DFT results

We ran PBE0 on Rb2ZnSnTe4 [I-42m] (on the lattice of Rb2ZnGeTe4) and found that its theoretical bandgap energy is 2.2 eV.
When orthorhombic BeSiN₂ [Pna2₁, no. 33] (-0.8% biaxial strain in the (001) plane) is calculated with EV93, the theoretical bandgap energy is 5.5 eV.
When CaBi2O6 [P-31m] (-0.5% biaxial strain in the (0001) plane) is calculated with DSH, the theoretical bandgap energy is 4.1 eV.
When SnSiO4 [P2221] is calculated with DD-PBE0, the theoretical bandgap energy is 7.2 eV.
We ran WC on SrCaNI [P3̄m1, no. 164] (-0.5% biaxial strain in the (0001) plane) and found that its theoretical bandgap energy is 2.0 eV.
When AgInSnTeSe₃ [P1, no. 1] is calculated with M06-HF, the theoretical bandgap energy is 6.2 eV.
When ordered Y₂Si₀.₅Ge₀.₅S [I4̄m2, no. 119] is calculated with DFT-HSE06, the theoretical bandgap energy is 0.0 eV.
We ran DFT-PBEsol on ordered RhAsTe₀.₇₅S₀.₂₅ [Cm, no. 8] and found that its theoretical bandgap energy is 0.0 eV.
We ran DFT-r2SCAN on AsO₂ [C2/c, no. 15] and found that its theoretical bandgap energy is 2.6 eV.
We ran DFT-HSE06 on Ba4SeTe3 [Pmmm] and found that its theoretical bandgap energy is 2.4 eV.
We ran DFT-HSE06 on Gd2ScInO [P4/mmm] (remark: not the ground state) and found that its theoretical bandgap energy is 0.0 eV.
We ran r2SCAN+D3(BJ)-ATM on ordered Mg₀.₅Cd₀.₅GeP₁.₅As₀.₅ [P1, no. 1] (+4.5% uniaxial strain along [010]) and found that its theoretical bandgap energy is 1.3 eV.
When ordered Si₀.₇₅Ge₀.₂₅TeI [P1, no. 1] is calculated with HSE12s, the theoretical bandgap energy is 1.4 eV.
When LaYTl2Te3S [Pm] is calculated with DFT-HSE06, the theoretical bandgap energy is 1.6 eV.
We ran rVV10 on HfSeTe [P3m1] (+3% biaxial strain in the (0001) plane, other dimensions held) and found that its theoretical bandgap energy is 0.2 eV.
When CaY₃Pt₄Cd₂ [C2, no. 5] is calculated with DFT-HSE06, the theoretical bandgap energy is 0.0 eV.